Computed values

[r²SCAN] V3Si (Fm-3m): mean density of states in a window of roughly ±0.4 eV centred on E_F = 1.005 states/eV per atom
[vdW-DF-cx] alpha-niobium(IV) oxide (I41/a), neutral Nb vacancy (V_Nb) (site 1 of 2), Nb-rich case, periodic cell with 48 atoms (remark: doubtful: it includes the strain energy of another functional's geometry): formation enthalpy = 3.2 eV
[LDA] CaAu2In (Fm-3m), Ga substituting for Au, 1 in 16: mean density of states in a window of roughly ±0.4 eV centred on E_F = 0.375 states/eV per atom
[PBEsol] BaSr2Ca3 (P4/mmm), Mg substituting for Sr, 1 in 8: energy of substitution = 0.1 eV
[r²SCAN] Ag2Cu7 (Immm), (110) facet, thickness t = 6.3 Å: average nearest-neighbor distance = 2.495 angstrom, film thickness measured between the outermost atomic centers = 4.363 angstrom, shortest interatomic distance = 2.425 angstrom
[HSE06] Pt2Sn3 (P63/mmc), Sc substituting for Sn (10-fold site), 16.7% Sc: mean density of states in a window of roughly ±0.4 eV centred on E_F = 0.233 states/eV per atom
[r²SCAN+D3(BJ)] Y2ZnGe (C2/m): average volume per atom = 22 Å³ per atom
[r²SCAN] Au2SiO3 (Cc): ρ = 9.058 g/cm^3, cell length a = 6.451 angstrom, β angle of the conventional unit cell = 110.5 °, average bond length from Si to its 4 closest atoms = 1.635 angstrom
[r²SCAN] CuAg3V4O12 (Immm) (remark: doubtful: the average over energy may be far from the value at the Fermi level itself, and can even change the other way): mean density of states in a window of roughly ±0.4 eV centred on E_F = 0.337 states/eV per atom
[r²SCAN] Sc3InAl3N7 (Cm), neutral Al vacancy (V_Al) (site 3 of 3), 42-atom supercell (remark: doubtful: the moment doesn't fit the electron count, so bands are partly filled on this k-mesh): M_tot per cell = 2.483 μ_B, maximum local spin moment = 0.356 μ_B
[PBEsol] Sr2IrGe (Amm2): v_t (polycrystal) = 1.731 km/s, θ_D from elastic constants = 191.5 K
[LDA] Y3AlN (Cmcm), (110) facet, thickness t = 6.8 Å: work function φ = 2.6 eV
[SevenNet-0 (machine-learned potential)] Pb2Sn2TeS3 (P4/mmm) (remark: doubtful: the cell and its end members may not have kept one structure): mixing enthalpy with respect to P4/mmm PbSnS2 and P4/mmm PbSnTe2 = 71.59 meV atom⁻¹
[HSE06] Rh3CuAl2 (P4/mmm), neutral Cu vacancy (V_Cu), 24-atom supercell: mean density of states in a window of roughly ±0.4 eV centred on E_F = 0.387 states/eV per atom
[r²SCAN+D3(BJ)-ATM] Na2CdTiO4 (I-4): average volume per atom = 15 Å³ per atom
[PBEsol+D3(BJ)] CuAsO2 (P-1), nanosheet, layer number N = 1: valence band maximum below the vacuum level = 4.6 eV